First-principles data

Within r2SCAN+rVV10, AlMeCl2 adsorbed on fluorinated monoclinic HfO2(-111), with 18.3 F per nm² (adsorbed without dissociation, 0.76/nm²) (remark: the surface is metastable, as it has a lower form; a bond of the surface opens) is found to have an E_def,surf of 1.67 eV, an adsorbate contribution to the deformation energy of 0.78 eV, an adsorbate-surface interaction energy E_int at the adsorbed geometry of -3.98 eV and a non-local van der Waals contribution to the adsorption energy of -0.29 eV.